Relaxed structures from a DFT study of an adatom of Al on free-standing monolayer GeSe (puckered)

They can include metastable forms and reference structures, such as a clean host or a free molecule. Learned potentials proposed many of the starting structures, and made any amorphous part.

A slab (AlGe50Se50, charge -2, net moment 1 μB), relaxed in r2SCAN+rVV10:
101
Lattice="18.8253 0 0 0 23.1651 0 0 0 19" pbc="T T F"
Se 9.414 12.04 7.326
Ge 7.534 13.833 7.294
Ge 11.294 13.833 7.293
Ge -0.002 23.145 7.265
Ge 7.543 4.564 7.443
Ge 11.282 4.564 7.443
Ge 0 4.68 7.449
Ge 3.825 4.675 7.438
Ge 15.002 4.674 7.439
Ge 0.001 9.269 7.386
Ge 3.77 9.267 7.37
Ge 7.541 9.305 7.358
Ge 11.286 9.304 7.358
Ge 15.056 9.266 7.37
Se 5.609 12.136 7.414
Se 13.218 12.136 7.414
Ge 3.766 13.929 7.403
Ge 15.061 13.928 7.403
Se 5.684 16.706 7.426
Se 13.143 16.707 7.427
Ge 7.544 18.449 7.389
Ge 11.282 18.449 7.389
Se 1.878 7.534 7.519
Se 5.656 7.546 7.497
Se 13.171 7.544 7.497
Se 16.948 7.534 7.519
Se 9.413 7.557 7.486
Se 1.878 12.192 7.507
Se 16.948 12.191 7.507
Ge 0 13.95 7.463
Se 9.413 16.72 7.465
Se 9.412 2.826 7.641
Se 5.643 2.879 7.647
Se 13.183 2.879 7.646
Se 1.922 2.988 7.617
Se 16.904 2.988 7.617
Se 1.859 16.774 7.608
Se 16.967 16.776 7.609
Ge 3.783 18.486 7.601
Ge 15.043 18.489 7.602
Se 9.413 21.413 7.636
Ge 3.688 23.084 7.593
Ge 7.449 23.068 7.564
Ge 11.376 23.069 7.565
Ge 15.138 23.084 7.595
Ge 0 18.555 7.755
Se 5.566 21.348 7.759
Se 13.258 21.349 7.76
Se 1.754 21.467 7.848
Se 17.071 21.467 7.854
Se 0.001 0.844 9.732
Se 7.534 14.339 9.724
Se 11.293 14.339 9.724
Se 0.001 9.875 9.83
Se 3.767 9.863 9.808
Se 7.534 9.902 9.788
Se 11.293 9.901 9.788
Se 15.06 9.862 9.808
Ge 9.413 11.68 9.806
Se 3.805 14.469 9.849
Se 15.022 14.468 9.849
Se 0.001 5.287 9.891
Se 3.789 5.299 9.88
Se 7.544 5.268 9.86
Se 11.282 5.268 9.86
Se 15.037 5.297 9.881
Ge 9.413 7.004 9.942
Ge 1.893 11.602 9.944
Ge 5.65 11.62 9.876
Ge 13.177 11.619 9.877
Ge 16.933 11.601 9.944
Se 0 14.441 9.916
Ge 9.413 16.018 9.906
Ge 5.644 16.27 9.904
Ge 13.181 16.267 9.904
Se 7.579 18.975 9.864
Se 11.247 18.975 9.864
Se 7.512 0.549 9.997
Se 3.729 0.618 10.022
Se 11.312 0.55 9.998
Se 15.095 0.62 10.023
Ge 1.893 7.013 9.98
Ge 5.681 7.019 9.954
Ge 13.146 7.018 9.954
Ge 16.933 7.012 9.98
Ge 1.902 16.192 10.043
Ge 16.924 16.194 10.044
Se 3.904 18.7 10.045
Se 14.924 18.705 10.045
Ge 5.644 2.302 10.111
Ge 9.412 2.258 10.101
Ge 13.18 2.304 10.111
Ge 1.953 2.456 10.087
Ge 16.874 2.455 10.087
Ge 9.413 20.709 10.055
Ge 5.587 20.545 10.183
Ge 13.239 20.547 10.184
Se 0.002 18.795 10.261
Ge 1.494 20.898 10.347
Ge 17.341 20.9 10.355
Al 0.012 22.51 11.735

A slab (AlGe50Se50, net moment 1 μB), relaxed in r2SCAN+rVV10:
101
Lattice="18.8253 0 0 0 23.1651 0 0 0 19" pbc="T T F"
Ge 15.058 18.444 7.13
Se 13.106 21.408 7.083
Se 16.952 21.478 7.107
Ge 0.078 0.027 7.188
Ge -0.001 13.817 7.339
Ge 15.06 13.828 7.348
Ge 3.745 18.467 7.28
Ge 7.502 18.458 7.287
Ge 11.291 18.542 7.339
Ge 18.797 18.53 7.308
Se 1.9 21.406 7.343
Ge 3.799 23.123 7.252
Ge 7.495 23.094 7.314
Ge 14.997 23.115 7.305
Ge 11.212 23.157 7.317
Se 1.917 2.926 7.434
Se 16.964 2.861 7.414
Ge 0.007 4.644 7.382
Ge 3.823 4.649 7.396
Ge 3.789 9.195 7.426
Ge 7.567 9.204 7.43
Ge 18.813 9.178 7.413
Ge 11.303 13.845 7.37
Ge 3.749 13.851 7.366
Ge 7.543 13.873 7.395
Se 5.613 16.715 7.423
Se 13.164 16.778 7.421
Se 16.953 16.761 7.403
Se 5.629 21.356 7.408
Se 9.367 21.368 7.404
Se 5.708 2.918 7.507
Ge 7.637 4.605 7.481
Ge 11.332 9.207 7.474
Ge 15.061 9.19 7.455
Se 1.883 12.097 7.518
Se 13.179 12.112 7.542
Se 16.939 12.102 7.517
Se 5.651 12.15 7.537
Se 1.824 16.79 7.46
Se 9.43 16.78 7.462
Ge 14.926 4.4 7.592
Se 1.895 7.472 7.567
Se 5.684 7.474 7.588
Se 9.452 7.48 7.606
Se 16.931 7.451 7.612
Se 9.419 12.132 7.56
Se 9.472 2.815 7.68
Ge 11.51 4.349 7.679
Se 13.193 7.472 7.658
Se 13.291 2.586 8.31
Se 15.07 19.19 9.542
Ge 16.829 20.947 9.502
Ge 13.273 20.998 9.518
Se 0.07 0.497 9.671
Se 3.775 0.542 9.712
Se 7.486 19.023 9.731
Se 3.714 19.065 9.725
Se 7.448 0.442 9.791
Ge 16.92 2.042 9.756
Se 3.73 14.486 9.808
Se 7.534 14.513 9.833
Se 11.314 14.508 9.809
Se 15.064 14.479 9.785
Se 18.803 14.47 9.781
Se 11.349 19.19 9.778
Se 18.747 19.234 9.762
Ge 1.888 20.864 9.819
Se 11.176 0.239 9.858
Ge 5.653 2.246 9.937
Ge 1.914 2.266 9.865
Se 0.011 5.113 9.861
Se 3.783 5.148 9.87
Se 7.565 5.171 9.933
Se 0.007 9.813 9.856
Se 3.777 9.819 9.869
Se 7.537 9.839 9.877
Se 11.307 9.84 9.916
Se 15.076 9.834 9.895
Ge 1.845 16.208 9.919
Ge 5.623 16.223 9.897
Ge 9.428 16.247 9.924
Ge 13.195 16.225 9.891
Ge 16.937 16.206 9.876
Ge 5.624 20.758 9.87
Ge 9.376 20.798 9.877
Al 15.239 23.151 9.913
Se 11.306 5.228 10.026
Se 15.125 5.153 9.982
Ge 1.881 6.855 10.02
Ge 5.665 6.881 10.044
Ge 1.885 11.541 9.978
Ge 5.648 11.562 9.994
Ge 9.418 11.569 10.02
Ge 13.195 11.566 10.01
Ge 16.962 11.554 9.985
Ge 9.384 2.045 10.081
Ge 9.421 6.941 10.069
Ge 13.235 6.899 10.118
Ge 16.99 6.878 10.071
Ge 12.672 2.116 10.821
Se 14.357 0.739 11.917

A slab (AlGe50Se50, net moment 1 μB), relaxed in HSE06:
101
Lattice="18.9911 0 0 0 23.0254 0 0 0 19" pbc="T T F"
Ge 15.188 18.339 7.087
Se 13.222 21.27 7.073
Se 17.093 21.344 7.093
Ge 0.06 0.042 7.186
Ge 3.767 18.374 7.236
Ge 7.561 18.363 7.243
Ge 3.826 23 7.244
Ge 15.191 13.745 7.273
Ge 18.989 13.735 7.263
Ge 3.782 13.774 7.291
Ge 7.602 13.8 7.32
Ge 11.397 13.77 7.297
Se 5.652 16.62 7.343
Se 13.277 16.668 7.343
Se 17.101 16.652 7.327
Ge 11.386 18.434 7.286
Ge 18.956 18.429 7.259
Se 1.909 21.285 7.308
Ge 7.562 22.965 7.31
Ge 11.317 23.022 7.331
Ge 15.122 22.972 7.291
Se 17.107 2.84 7.435
Se 1.926 2.901 7.414
Ge 0.002 4.627 7.376
Ge 3.855 4.622 7.381
Ge 3.826 9.133 7.362
Ge 7.635 9.142 7.371
Ge 15.188 9.143 7.398
Ge 18.983 9.129 7.352
Ge 11.428 9.155 7.416
Se 1.901 12.015 7.421
Se 13.29 12.031 7.448
Se 17.087 12.016 7.422
Se 5.699 12.071 7.443
Se 1.834 16.689 7.387
Se 9.505 16.676 7.379
Se 5.675 21.229 7.372
Se 9.451 21.235 7.375
Se 5.761 2.89 7.484
Ge 7.709 4.576 7.471
Se 1.913 7.412 7.499
Se 5.736 7.407 7.522
Se 9.534 7.421 7.549
Se 17.081 7.406 7.544
Se 9.495 12.056 7.465
Ge 15.044 4.361 7.606
Se 13.306 7.423 7.599
Se 9.565 2.781 7.669
Ge 11.627 4.302 7.682
Se 13.411 2.538 8.344
Se 15.203 19.04 9.509
Ge 13.37 20.836 9.507
Ge 16.97 20.804 9.482
Se 0.071 0.48 9.671
Se 3.804 0.528 9.707
Se 3.76 14.388 9.735
Se 11.407 14.408 9.739
Se 15.195 14.375 9.713
Se 18.968 14.363 9.709
Se 3.736 18.937 9.688
Se 7.542 18.883 9.694
Se 11.442 19.035 9.737
Se 18.9 19.107 9.721
Se 7.51 0.421 9.79
Ge 17.1 2.049 9.782
Ge 1.928 2.259 9.845
Se 0.014 5.107 9.846
Se 3.816 5.122 9.849
Se 0.01 9.759 9.793
Se 3.812 9.76 9.8
Se 7.601 9.782 9.812
Se 15.205 9.783 9.836
Se 7.592 14.42 9.761
Ge 1.859 16.105 9.842
Ge 5.667 16.132 9.814
Ge 13.306 16.121 9.811
Ge 17.086 16.101 9.797
Ge 9.502 16.151 9.84
Ge 5.667 20.626 9.828
Ge 1.894 20.741 9.777
Ge 9.458 20.656 9.841
Al 15.372 0.019 9.906
Se 11.261 0.2 9.869
Ge 5.7 2.235 9.915
Se 7.632 5.146 9.916
Se 11.4 9.792 9.854
Ge 1.906 11.487 9.884
Ge 5.696 11.505 9.903
Ge 9.493 11.518 9.928
Ge 13.307 11.517 9.92
Ge 17.111 11.501 9.894
Se 11.412 5.207 10.011
Se 15.259 5.162 9.973
Ge 1.904 6.844 9.961
Ge 5.716 6.859 9.986
Ge 9.508 6.918 10.017
Ge 17.141 6.883 10.01
Ge 9.466 2.018 10.069
Ge 13.345 6.898 10.067
Ge 12.769 2.074 10.846
Se 14.458 0.685 11.927

A slab (AlGe50Se50, charge +2, net moment 1 μB), relaxed in HSE06:
101
Lattice="18.9911 0 0 0 23.0254 0 0 0 19" pbc="T T F"
Ge 7.596 9.143 7.343
Ge 0.011 9.177 7.318
Ge 3.819 9.164 7.335
Ge 11.373 9.164 7.336
Ge 15.181 9.177 7.318
Se 17.092 2.905 7.445
Ge 0.037 4.621 7.384
Ge 3.807 4.562 7.427
Ge 7.596 4.566 7.433
Ge 11.385 4.562 7.427
Ge 15.155 4.621 7.384
Se 1.913 7.435 7.434
Se 13.28 7.435 7.434
Se 17.092 7.439 7.417
Se 1.912 12.047 7.445
Se 13.28 12.047 7.445
Se 17.092 12.039 7.432
Ge 0.006 13.773 7.37
Ge 3.806 13.795 7.392
Ge 7.596 13.813 7.407
Ge 11.387 13.795 7.392
Ge 15.187 13.773 7.37
Ge 15.196 22.991 7.352
Ge 18.988 22.992 7.352
Ge 3.81 0.016 7.51
Ge 7.596 0.007 7.533
Ge 11.383 0.016 7.509
Se 5.7 7.405 7.467
Se 9.492 7.405 7.467
Se 5.706 12.068 7.475
Se 9.487 12.068 7.475
Ge 3.794 18.432 7.512
Ge 7.596 18.441 7.531
Ge 11.398 18.432 7.512
Ge 15.195 18.382 7.468
Ge 18.989 18.382 7.467
Se 17.092 21.277 7.473
Se 1.896 2.831 7.588
Se 5.7 2.823 7.559
Se 9.493 2.823 7.559
Se 13.297 2.83 7.589
Se 1.897 16.683 7.592
Se 5.693 16.706 7.604
Se 9.5 16.706 7.604
Se 13.296 16.684 7.592
Se 17.092 16.656 7.564
Se 1.898 21.293 7.573
Se 5.694 21.297 7.632
Se 9.499 21.297 7.632
Se 13.295 21.293 7.573
Se 15.261 0.595 9.837
Se 18.923 0.595 9.837
Se 15.2 5.195 9.841
Se 18.984 5.195 9.841
Se 0.002 9.729 9.795
Se 3.803 9.731 9.808
Se 7.596 9.728 9.813
Se 11.39 9.731 9.808
Se 15.19 9.729 9.795
Ge 17.091 2.45 9.893
Se 3.789 5.162 9.882
Se 7.596 5.154 9.894
Se 11.403 5.162 9.882
Ge 1.905 6.927 9.903
Ge 5.7 6.899 9.94
Ge 9.492 6.899 9.94
Ge 13.287 6.927 9.903
Ge 17.092 6.949 9.886
Ge 1.904 11.467 9.9
Ge 5.702 11.467 9.927
Ge 9.491 11.467 9.927
Ge 13.289 11.467 9.9
Ge 17.092 11.465 9.888
Se -0.001 14.288 9.858
Se 3.795 14.32 9.878
Se 7.596 14.342 9.891
Se 11.397 14.32 9.878
Se 15.194 14.288 9.858
Ge 17.092 20.616 9.881
Se 3.787 0.584 9.975
Se 7.596 0.581 9.991
Se 11.406 0.584 9.975
Ge 5.705 2.327 10.04
Ge 9.488 2.327 10.04
Ge 1.891 16.024 10.041
Ge 13.302 16.024 10.041
Ge 17.092 16.009 10.02
Se 3.768 19.009 9.977
Se 7.596 18.99 9.996
Se 11.425 19.009 9.977
Se 15.21 18.995 9.952
Se 18.974 18.995 9.952
Ge 1.901 20.757 10.048
Ge 13.292 20.757 10.049
Ge 1.929 2.339 10.056
Ge 13.264 2.339 10.057
Ge 5.692 16.064 10.052
Ge 9.501 16.064 10.052
Ge 5.697 20.728 10.105
Ge 9.496 20.728 10.105
Al 17.092 22.662 11.682

A slab (AlGe50Se50, charge +2, net moment 1 μB), relaxed in HSE06:
101
Lattice="18.9911 0 0 0 23.0254 0 0 0 19" pbc="T T F"
Ge 7.596 -0.002 7.746
Ge 3.826 0.051 7.75
Ge 11.367 0.05 7.749
Se 17.092 2.975 7.701
Ge 0.049 4.688 7.7
Ge 15.144 4.688 7.7
Ge 0.013 18.268 7.713
Ge 15.18 18.267 7.712
Se 17.092 21.236 7.708
Ge -0.002 22.999 7.657
Ge 15.194 22.998 7.657
Se 5.714 2.859 7.845
Se 9.478 2.859 7.845
Ge 3.824 4.586 7.755
Ge 7.596 4.617 7.758
Ge 11.368 4.586 7.755
Ge 7.596 9.11 7.814
Ge 0.02 9.179 7.777
Ge 3.821 9.162 7.797
Ge 11.372 9.162 7.797
Ge 15.173 9.179 7.777
Ge 0.008 13.698 7.788
Ge 3.821 13.725 7.817
Ge 11.372 13.724 7.816
Ge 15.185 13.698 7.788
Ge 7.596 13.75 7.829
Ge 3.791 18.379 7.786
Ge 7.596 18.411 7.811
Ge 11.402 18.379 7.786
Se 1.887 2.856 7.864
Se 13.306 2.856 7.863
Se 1.922 7.431 7.885
Se 5.688 7.379 7.908
Se 9.504 7.379 7.907
Se 13.271 7.431 7.884
Se 17.092 7.448 7.851
Se 1.922 11.992 7.936
Se 13.271 11.992 7.936
Se 17.092 11.973 7.922
Se 13.284 16.608 7.95
Se 17.092 16.577 7.913
Se 1.894 21.333 7.861
Se 5.677 21.31 7.902
Se 9.515 21.309 7.901
Se 13.299 21.333 7.86
Se 5.719 12.006 7.982
Se 9.474 12.006 7.982
Se 1.909 16.608 7.95
Se 5.693 16.685 7.978
Se 9.5 16.685 7.978
Ge 17.092 20.449 10.019
Se 15.259 0.69 10.14
Se 18.925 0.69 10.141
Ge 17.092 2.616 10.137
Se 7.597 0.564 10.208
Se 11.387 0.65 10.219
Se 3.806 0.65 10.22
Se 3.777 5.07 10.244
Se 7.597 5.118 10.246
Se 11.415 5.07 10.243
Se 15.204 5.16 10.178
Se 18.98 5.16 10.178
Se 0.005 18.971 10.201
Se 3.756 19.039 10.238
Se 11.437 19.04 10.237
Se 15.187 18.971 10.201
Ge 5.755 2.339 10.316
Ge 9.438 2.338 10.316
Ge 2.085 2.513 10.324
Ge 13.108 2.512 10.323
Ge 1.912 6.872 10.338
Ge 13.281 6.872 10.338
Ge 17.092 6.924 10.309
Se 7.596 9.644 10.286
Se 0.008 9.682 10.251
Se 3.807 9.685 10.269
Se 11.386 9.685 10.269
Se 15.185 9.682 10.251
Se 0 14.271 10.256
Se 3.806 14.319 10.282
Se 11.387 14.319 10.281
Se 15.193 14.272 10.256
Se 7.597 14.366 10.287
Se 7.597 19.035 10.263
Ge 1.912 20.782 10.32
Ge 13.281 20.782 10.32
Ge 5.7 6.838 10.363
Ge 9.493 6.839 10.363
Ge 1.908 11.419 10.399
Ge 5.712 11.4 10.437
Ge 9.481 11.4 10.437
Ge 13.285 11.419 10.399
Ge 17.092 11.411 10.387
Ge 1.894 16.001 10.417
Ge 13.299 16.001 10.416
Ge 17.092 15.981 10.391
Ge 5.691 16.077 10.437
Ge 9.502 16.077 10.437
Ge 5.694 20.76 10.369
Ge 9.499 20.76 10.368
Al 17.092 22.593 11.343

A slab (AlGe50Se50, charge +1), relaxed in HSE06:
101
Lattice="18.9911 0 0 0 23.0254 0 0 0 19" pbc="T T F"
Se 1.423 20.891 7.92
Ge 3.817 18.342 8.037
Ge 15.089 18.125 8.146
Ge 18.759 22.918 8.053
Ge 11.392 0.005 8.226
Ge 15.019 0.017 8.22
Ge 11.342 13.637 8.22
Ge 3.755 13.731 8.223
Ge 7.556 13.668 8.211
Ge 11.361 18.217 8.153
Ge 7.604 18.292 8.166
Ge 7.82 0.152 8.28
Se 17.123 2.79 8.338
Ge 0.062 4.524 8.27
Ge 3.855 4.619 8.316
Ge 15.24 4.603 8.262
Ge 7.693 4.763 8.293
Ge 11.447 4.759 8.275
Se 9.527 7.518 8.316
Ge 0.028 9.142 8.291
Ge 3.772 9.117 8.269
Ge 7.559 9.166 8.277
Ge 11.46 9.231 8.282
Ge 15.257 9.204 8.27
Se 13.29 11.971 8.342
Ge 15.191 13.734 8.294
Ge 0.01 13.758 8.253
Se 13.196 16.423 8.325
Se 9.453 16.524 8.289
Se 5.675 16.58 8.261
Ge 18.792 18.38 8.31
Se 1.984 2.804 8.407
Se 5.824 2.988 8.413
Se 9.577 3.036 8.417
Se 13.295 2.963 8.356
Se 1.899 7.381 8.423
Se 5.666 7.379 8.388
Se 17.121 7.436 8.399
Se 13.366 7.481 8.378
Se 9.431 11.902 8.367
Se 1.883 12.004 8.39
Se 5.636 11.993 8.374
Se 17.12 12.034 8.378
Se 16.989 16.444 8.409
Se 1.818 16.771 8.405
Se 9.547 21.3 8.389
Se 13.212 21.266 8.361
Se 16.828 21.253 8.362
Se 5.979 21.457 8.409
Ge 4.066 0.049 8.693
Ge 2.943 21.285 10.004
Al 0.605 21.073 10.26
Se 3.965 19.111 10.453
Se 0.048 0.377 10.573
Se 7.69 18.836 10.639
Se 11.336 18.83 10.615
Se 14.952 18.778 10.599
Se 11.434 0.624 10.677
Se 15.1 0.611 10.679
Se 7.754 0.726 10.742
Se -0.002 5.107 10.724
Se 15.254 5.111 10.732
Se 11.452 5.3 10.743
Se 0.011 9.725 10.749
Se 3.777 9.7 10.727
Se 15.229 9.771 10.734
Se 11.31 14.195 10.685
Se 0.013 14.335 10.725
Se 7.527 14.3 10.666
Se 3.753 14.365 10.674
Ge 5.669 16.063 10.735
Ge 17.033 2.216 10.759
Ge 13.254 2.396 10.811
Se 3.784 5.055 10.814
Se 7.693 5.322 10.77
Ge 13.394 6.932 10.844
Ge 9.583 7.075 10.796
Se 7.544 9.674 10.752
Se 11.409 9.716 10.758
Ge 5.655 11.426 10.846
Ge 9.467 11.404 10.841
Ge 13.311 11.477 10.815
Ge 17.125 11.482 10.846
Se 15.131 14.197 10.781
Ge 13.207 15.911 10.812
Ge 9.454 15.977 10.768
Ge 9.532 20.601 10.812
Ge 13.153 20.571 10.789
Ge 16.584 20.638 10.84
Ge 5.974 20.67 10.796
Ge 9.632 2.413 10.872
Ge 2.144 2.534 10.874
Ge 6.047 2.65 10.897
Ge 1.886 6.821 10.886
Ge 5.716 6.911 10.854
Ge 17.121 6.861 10.853
Ge 1.898 11.447 10.856
Ge 17.009 15.952 10.864
Ge 1.872 16.092 10.855
Se 18.618 19.029 10.851
Se 4.13 1.014 11.08

A slab (AlGe50Se50, charge +1), relaxed in HSE06:
101
Lattice="18.9911 0 0 0 23.0254 0 0 0 19" pbc="T T F"
Ge 15.201 23.01 7.353
Ge 18.985 23.011 7.353
Ge 3.809 0.034 7.501
Ge 7.598 0.02 7.517
Ge 11.387 0.034 7.501
Se 17.093 2.964 7.536
Ge 0.037 4.678 7.529
Ge 15.158 4.677 7.529
Ge 3.791 18.412 7.547
Ge 11.405 18.413 7.547
Ge 15.2 18.352 7.509
Ge 18.987 18.352 7.509
Se 17.093 21.295 7.475
Ge 3.809 4.613 7.567
Ge 7.598 4.618 7.568
Ge 11.387 4.613 7.567
Ge 0.013 9.214 7.606
Ge 3.819 9.201 7.619
Ge 7.598 9.177 7.625
Ge 11.376 9.202 7.619
Ge 15.182 9.214 7.606
Ge 0.007 13.762 7.598
Ge 3.809 13.784 7.612
Ge 7.598 13.803 7.62
Ge 11.387 13.784 7.612
Ge 15.188 13.762 7.598
Ge 7.598 18.424 7.56
Se 1.892 21.317 7.583
Se 5.69 21.318 7.638
Se 9.505 21.317 7.638
Se 13.304 21.317 7.583
Se 1.892 2.883 7.671
Se 5.7 2.877 7.651
Se 9.495 2.876 7.651
Se 13.303 2.882 7.672
Se 5.7 7.444 7.732
Se 9.496 7.444 7.732
Se 1.915 7.477 7.712
Se 13.28 7.477 7.712
Se 17.093 7.482 7.695
Se 1.915 12.046 7.743
Se 13.281 12.046 7.743
Se 17.093 12.038 7.734
Se 17.093 16.633 7.689
Se 1.895 16.669 7.716
Se 5.691 16.7 7.721
Se 9.504 16.7 7.721
Se 13.301 16.669 7.717
Se 5.709 12.067 7.766
Se 9.486 12.067 7.766
Se 15.264 0.594 9.841
Se 18.923 0.595 9.841
Ge 17.093 20.645 9.876
Se 3.786 0.582 9.973
Se 7.598 0.571 9.982
Se 11.41 0.581 9.973
Ge 17.093 2.446 9.966
Se 3.788 5.121 10.039
Se 7.598 5.122 10.043
Se 11.407 5.121 10.039
Se 15.201 5.162 10.001
Se 18.986 5.162 10.001
Se 7.597 19.045 10.005
Se 15.211 19.038 9.973
Se 18.976 19.038 9.972
Se 3.765 19.064 9.991
Se 11.431 19.064 9.991
Ge 1.934 2.336 10.115
Ge 5.709 2.311 10.105
Ge 9.486 2.311 10.105
Ge 13.262 2.335 10.116
Ge 17.093 6.908 10.144
Se 0.006 9.744 10.072
Se 3.808 9.746 10.083
Se 7.598 9.735 10.087
Se 11.387 9.746 10.083
Se 15.189 9.744 10.072
Se 0.001 14.355 10.055
Se 3.8 14.392 10.066
Se 7.598 14.421 10.071
Se 11.395 14.392 10.066
Se 15.194 14.355 10.055
Ge 1.897 20.805 10.053
Ge 5.696 20.776 10.104
Ge 9.499 20.776 10.104
Ge 13.298 20.805 10.053
Ge 1.907 6.883 10.16
Ge 5.7 6.855 10.182
Ge 9.495 6.855 10.183
Ge 13.288 6.884 10.16
Ge 1.907 11.476 10.203
Ge 5.706 11.474 10.223
Ge 9.489 11.474 10.223
Ge 13.288 11.476 10.203
Ge 17.093 11.473 10.196
Ge 1.893 16.092 10.182
Ge 5.693 16.14 10.185
Ge 9.502 16.14 10.185
Ge 13.302 16.092 10.183
Ge 17.093 16.074 10.163
Al 17.093 22.671 11.647

A slab (AlGe50Se50, net moment 1 μB), relaxed in HSE06:
101
Lattice="18.9911 0 0 0 23.0254 0 0 0 19" pbc="T T F"
Ge 15.197 22.991 7.373
Ge 18.986 22.992 7.373
Ge 3.802 0.014 7.527
Ge 11.391 0.014 7.527
Se 17.092 2.964 7.543
Ge 0.046 4.664 7.514
Ge 15.146 4.663 7.514
Ge 0.026 9.199 7.539
Ge 15.167 9.199 7.539
Ge 0.019 13.757 7.516
Ge 3.83 13.783 7.546
Ge 11.362 13.783 7.546
Ge 15.173 13.757 7.516
Ge 0.006 18.34 7.458
Ge 15.186 18.34 7.458
Ge 3.804 18.413 7.523
Ge 7.596 18.427 7.544
Ge 11.389 18.413 7.523
Se 17.092 21.281 7.451
Ge 7.596 0.007 7.55
Ge 3.819 4.589 7.569
Ge 7.597 4.578 7.582
Ge 11.374 4.589 7.57
Se 17.092 7.477 7.636
Ge 3.848 9.189 7.57
Ge 7.597 9.166 7.587
Ge 11.345 9.189 7.57
Se 17.092 12.038 7.634
Ge 7.597 13.808 7.567
Se 13.285 16.65 7.627
Se 17.092 16.619 7.586
Se 1.907 16.65 7.628
Se 1.883 21.287 7.574
Se 5.687 21.292 7.638
Se 9.506 21.291 7.638
Se 13.309 21.286 7.574
Se 5.695 2.828 7.668
Se 9.498 2.828 7.668
Se 1.887 2.863 7.682
Se 13.306 2.862 7.683
Se 5.704 7.407 7.701
Se 9.489 7.407 7.701
Se 1.923 7.464 7.661
Se 13.269 7.463 7.661
Se 1.924 12.037 7.651
Se 5.715 12.044 7.689
Se 9.477 12.044 7.69
Se 13.268 12.037 7.651
Se 5.696 16.681 7.662
Se 9.496 16.681 7.662
Ge 17.092 20.607 9.841
Se 15.282 0.546 9.866
Se 18.902 0.546 9.867
Se 15.215 18.956 9.927
Se 18.968 18.957 9.927
Se 3.759 0.544 9.994
Se 7.596 0.542 10.011
Se 11.433 0.543 9.994
Ge 17.093 2.475 9.977
Se 3.776 5.119 10.03
Se 7.596 5.112 10.044
Se 11.416 5.12 10.03
Se 15.205 5.164 9.98
Se 18.979 5.164 9.98
Se 0.003 9.747 9.997
Se 3.805 9.75 10.024
Se 7.596 9.744 10.038
Se 15.19 9.748 9.997
Se 11.387 9.75 10.025
Se -0.001 14.337 9.969
Se 15.193 14.337 9.969
Se 3.796 14.375 9.997
Se 7.596 14.409 10.015
Se 11.396 14.375 9.997
Se 3.753 19.015 9.971
Se 7.596 19.013 9.992
Se 11.439 19.015 9.971
Ge 1.851 20.767 10.036
Ge 13.341 20.766 10.036
Ge 1.888 2.321 10.123
Ge 5.681 2.269 10.121
Ge 9.511 2.269 10.121
Ge 13.306 2.319 10.124
Ge 1.895 6.9 10.111
Ge 13.298 6.9 10.111
Ge 17.092 6.932 10.089
Ge 1.9 11.489 10.11
Ge 5.7 11.481 10.147
Ge 9.492 11.481 10.147
Ge 13.293 11.489 10.11
Ge 17.092 11.49 10.093
Ge 1.88 16.089 10.089
Ge 5.682 16.126 10.12
Ge 9.51 16.126 10.121
Ge 13.312 16.089 10.089
Ge 17.092 16.078 10.055
Ge 5.673 20.733 10.095
Ge 9.519 20.733 10.095
Ge 5.689 6.845 10.153
Ge 9.503 6.845 10.154
Al 17.092 22.555 11.627

A slab (AlGe50Se50, net moment 1 μB), relaxed in HSE06:
101
Lattice="18.9911 0 0 0 23.0254 0 0 0 19" pbc="T T F"
Se 1.486 20.626 7.61
Ge 18.797 22.553 7.762
Ge 3.894 18.301 7.972
Ge 15.104 18.053 8.177
Ge 11.358 18.208 8.218
Ge 7.62 18.287 8.198
Ge 18.952 18.569 8.244
Se 16.804 21.084 8.226
Ge 15.072 22.97 8.16
Ge 11.398 0.026 8.261
Ge 7.758 0.175 8.309
Ge 0.045 4.576 8.328
Ge 15.256 4.623 8.335
Ge 3.773 13.735 8.292
Ge 7.567 13.666 8.347
Ge 0.01 13.81 8.323
Se 5.733 16.547 8.305
Se 1.875 16.799 8.323
Se 13.206 21.262 8.346
Se 17.133 2.839 8.389
Se 1.957 2.86 8.416
Se 13.316 2.962 8.407
Ge 3.83 4.649 8.379
Ge 11.455 4.749 8.37
Ge 7.662 4.753 8.397
Ge 0.013 9.201 8.395
Ge 3.781 9.157 8.396
Ge 7.564 9.174 8.426
Ge 11.436 9.255 8.45
Ge 15.237 9.253 8.409
Ge 11.334 13.636 8.369
Ge 15.186 13.829 8.418
Se 16.933 16.345 8.39
Se 13.152 16.406 8.421
Se 9.452 16.522 8.387
Se 9.523 21.347 8.405
Se 5.915 21.473 8.399
Se 5.784 2.991 8.48
Se 9.569 3.033 8.475
Se 1.886 7.442 8.513
Se 5.668 7.412 8.519
Se 9.52 7.509 8.48
Se 13.353 7.523 8.52
Se 17.11 7.49 8.511
Se 9.424 11.9 8.525
Se 1.89 12.03 8.474
Se 5.646 11.991 8.496
Se 13.262 11.979 8.49
Se 17.108 12.104 8.475
Ge 3.954 0.017 8.59
Ge 2.663 21.191 9.684
Se 0.082 0.28 10.247
Se 3.894 19.156 10.358
Se 15.168 0.527 10.625
Se 15.024 18.795 10.622
Se 7.649 18.907 10.648
Se 11.446 0.614 10.716
Se 3.746 14.427 10.718
Se 11.341 18.887 10.656
Ge 16.76 20.62 10.728
Se 7.706 0.719 10.777
Ge 17.151 2.081 10.764
Ge 1.927 2.254 10.83
Ge 13.331 2.329 10.84
Se 0.003 5.118 10.79
Se 15.259 5.124 10.804
Se 11.465 5.254 10.843
Se 0.002 9.787 10.846
Se 11.285 14.224 10.827
Se 7.518 14.326 10.79
Se 0.039 14.429 10.768
Ge 17.003 16.046 10.841
Ge 5.67 16.102 10.785
Ge 1.886 16.203 10.8
Se 18.783 19.098 10.753
Ge 13.219 20.586 10.785
Ge 5.874 20.711 10.782
Ge 9.514 20.651 10.825
Ge 9.611 2.396 10.917
Ge 5.909 2.573 10.949
Se 3.772 5.096 10.858
Se 7.66 5.257 10.875
Ge 9.564 7.005 10.941
Se 3.762 9.725 10.853
Se 7.532 9.682 10.896
Se 11.392 9.717 10.922
Se 15.236 9.824 10.865
Ge 1.895 11.501 10.939
Ge 13.294 11.514 10.946
Ge 17.119 11.557 10.937
Se 15.114 14.24 10.903
Ge 13.192 15.946 10.91
Ge 9.443 16.009 10.871
Se 4.019 0.846 10.993
Ge 1.88 6.843 10.964
Ge 5.681 6.884 10.979
Ge 13.393 6.918 10.966
Ge 17.128 6.866 10.95
Ge 5.652 11.438 10.966
Ge 9.457 11.407 10.994
Al 0.879 21.202 11.39
